{"compound": "CaHo3Ni4B16", "space_group": "I4mm", "method": "DFT (PBEsol)", "density ρ [g cm⁻³]": 6.66, "density of states at the Fermi level [per eV per atom]": 0.18}
{"compound": "Li2CaMgCl6", "space_group": "C2/c", "method": "DFT (r2SCAN)", "density ρ [g cm⁻³]": 2.07, "energy above the convex hull of competing phases [meV/atom]": 27, "energy of cohesion [eV/atom]": 3.75}
{"compound": "BaIr2P2", "space_group": "I4/mmm", "method": "r²SCAN+rVV10", "density ρ [g cm⁻³]": 9.83, "energy above the convex hull of competing phases [meV/atom]": 22, "energy of cohesion [eV/atom]": 5.87, "density of states at the Fermi level [per eV per atom]": 0.48}
{"compound": "rhombohedral Ru₄AlSi₃", "space_group": "R3, #146", "method": "DFT (r2SCAN)", "density ρ [g cm⁻³]": 8.14, "energy above the convex hull of competing phases [meV/atom]": 74, "energy of cohesion [eV/atom]": 6.00, "density of states at the Fermi level [per eV per atom]": 0.32}
{"compound": "triclinic K₄Ge₂SiTe₆", "space_group": "P1, #1", "method": "DFT (r2SCAN)", "density ρ [g cm⁻³]": 3.94, "energy above the convex hull of competing phases [meV/atom]": 21, "energy of cohesion [eV/atom]": 2.98}
{"compound": "orthorhombic Ru₇GaSi₅P", "space_group": "P2₁2₁2₁, #19", "method": "DFT (r2SCAN)", "density ρ [g cm⁻³]": 8.51, "energy of cohesion [eV/atom]": 5.86}
{"compound": "LaPb2", "space_group": "Cmmm", "method": "DFT (r2SCAN)", "density ρ [g cm⁻³]": 9.78, "energy above the convex hull of competing phases [meV/atom]": -2, "energy of cohesion [eV/atom]": 3.85, "density of states at the Fermi level [per eV per atom]": 0.58}
{"compound": "trigonal Lu₂O₂S (lutetium oxysulfide)", "space_group": "P3̄m1, #164", "method": "DFT (r2SCAN)", "density ρ [g cm⁻³]": 8.95, "energy above the convex hull of competing phases [meV/atom]": -96, "energy of cohesion [eV/atom]": 6.92, "observed": "density 9.02 g/cm³ (hexagonal)"}
{"compound": "paratellurite (tellurium dioxide)", "method": "DFT (r2SCAN)", "density ρ [g cm⁻³]": 5.86, "energy above the convex hull of competing phases [meV/atom]": -63, "energy of cohesion [eV/atom]": 3.71, "observed": "density 6 g/cm³ (α (paratellurite), single crystal), cohesive energy 3.57 eV per atom (heats of formation)"}
{"compound": "delafossite CuGaO2", "space_group": "R-3m", "method": "r²SCAN+rVV10", "density ρ [g cm⁻³]": 6.36, "energy above the convex hull of competing phases [meV/atom]": -13, "energy of cohesion [eV/atom]": 4.77, "observed": "density 6.034 g/cm³ (X-ray)"}
{"compound": "cubic LiRh₂Si", "space_group": "Fm3̄m, #225", "method": "DFT (r2SCAN)", "density ρ [g cm⁻³]": 8.45, "energy of cohesion [eV/atom]": 5.16, "density of states at the Fermi level [per eV per atom]": 0.23}
{"compound": "scheelite-type LiBiF₄", "method": "r²SCAN+rVV10", "density ρ [g cm⁻³]": 6.31, "energy above the convex hull of competing phases [meV/atom]": 11, "energy of cohesion [eV/atom]": 4.12}